Calculated properties

We ran RPBE on r2SCAN geometries on the recoil ejection of AlCl from the surface of rearranged form of amorphous Al2O3 with OH, then modified (added HCl: 0.9 per nm²) (kick along the outward normal to the group fragment of 1 Al and 1 Cl as a whole, which has 4 Al-O bonds to the surface and whose Al lies 2.50 Å below the highest atom, 1.11 nm² cell at 0 K) (remark: not checked against measurements; a learned potential made the glass) and found that its frozen-atom removal energy (to take neutral fragment of 1 Al and 1 Cl far away with every atom frozen) is 10.55 eV.